Calculated properties

crystal, system, method, result
the reactant complex of the gas-phase protolysis Ti(CH3O)2I2 + CH3OH → Ti(CH3O)3I + HI, singlet, ωB97X-D3(BJ), scissile Ti–I bond distance 2.65 Å; Mayer bond order (MBO) of the Ti–I bond cleaved during the reaction 0.90; scissile H–O bond distance 0.97 Å; Mayer bond order (MBO) of the H–O bond cleaved during the reaction 0.92; Ti–O separation for the bond created by the reaction 2.20 Å; MBO of the Ti–O bond that forms in the reaction 0.35
the reactant complex of the gas-phase abstraction TiI4 + GeH3 → TiI3 + GeH3I, doublet, ωB97X-D3(BJ), scissile Ti–I bond distance 2.49 Å; Mayer bond order (MBO) of the Ti–I bond cleaved during the reaction 1.31; Ge–I separation for the bond created by the reaction 3.85 Å; MBO of the Ge–I bond that forms in the reaction 0.04